At the r²SCAN level, Be2(BO3)F (R-3c) shows a D_calc of 2.24 g cm⁻³, a decomposition energy ΔEd (compound minus competing phases) of -54 meV/atom and a cohesive energy of 6.32 eV atom⁻¹.